formula  method  remark  ZPE-uncorrected reaction energy (electronic energies only) [eV]  Gibbs free energy change at 200 °C for gaseous reactants and products each at 1 bar [eV]  Gibbs free energy change at 300 °C for gaseous reactants and products each at 1 bar [eV]  Gibbs free energy change at 400 °C for gaseous reactants and products each at 1 bar [eV]
reaction of Co(CO)4(g) with Si2H6(g) to give CoSi2(s), 4 CO(g) and 3 H2(g)  optB88-vdW//rev-vdW-DF2  this method missed its lab check, putting depositions too far uphill  0.71  -2.34  -2.91  -3.49